According to HSE06 on r²SCAN geometries, an O atom (bonded to 1 In, 1 Ga and 1 Zn; 2.56 Å from the defect) at interstitial H (charge +1; as a hydroxyl; nearest metals Ga at 2.4 Å, Zn at 2.4 Å, Zn at 2.5 Å, Zn at 2.8 Å and Ga at 2.9 Å) in amorphous InGaZnO$_{4}$ (remark: such values missed their lab check; a learned potential made the glass) has a ¹⁷O NMR quadrupolar coupling parameter C_Q of -3.09 MHz.